the (110) tetragonal Ir2PdGa3 surface (P4/mmm, no. 123) (10.3 Å film) was studied in r2SCAN, where its density of states within about 0.2 eV of the Fermi level equals 0.364 states/eV per atom.